Task: estimate the r2SCAN+rVV10 result for GeTeSe glass (atomic ratio Ge:Te:Se = 25:25:50) (remark: a learned potential made the glass; this method failed its lab check; its conductivities tend to be low).
Answer: thermal conductivity at 600 K from Allen-Feldman theory 0.132 W m⁻¹ K⁻¹

Q: What does r2SCAN+rVV10 give for LaSiAlOx glass (La:Si:Al = 39:36:25) (remark: a learned potential made the glass; this method failed its lab check; its conductivities tend to be low)?
A: The thermal conductivity at 600 K from Allen-Feldman theory is 0.808 W m⁻¹ K⁻¹.

Q: What does r2SCAN+rVV10 give for AlSiNaOx glass (Al:Si:Na = 55:29:16) (remark: a learned potential made the glass; this method failed its lab check; its conductivities tend to be low)?
A: The thermal conductivity at 600 K from Allen-Feldman theory is 1.21 W m⁻¹ K⁻¹.

Q: What does r2SCAN+rVV10 give for SiCaOx glass (Si:Ca = 83:17) (remark: a learned potential made the glass; this method failed its lab check; its conductivities tend to be low)?
A: The thermal conductivity at 100 K from Allen-Feldman theory is 0.449 W m⁻¹ K⁻¹, the thermal conductivity at 150 K from Allen-Feldman theory is 0.616 W m⁻¹ K⁻¹, the thermal conductivity at 200 K from Allen-Feldman theory is 0.730 W m⁻¹ K⁻¹, the thermal conductivity at 250 K from Allen-Feldman theory is 0.812 W m⁻¹ K⁻¹, the thermal conductivity at 400 K from Allen-Feldman theory is 0.957 W m⁻¹ K⁻¹ and the thermal conductivity at 500 K from Allen-Feldman theory is 1.01 W m⁻¹ K⁻¹.